Q: What does GGA-PBE give for Ge2ScGaTe5 in P3m1 (remark: doubtful: it includes the strain energy of another functional's geometry)?
A: The energy of mixing ΔE_mix (reference states: Ge2Ga2Te5 and Ge2Sc2Te5, both in space group P-3m1) is -1.816 meV/atom.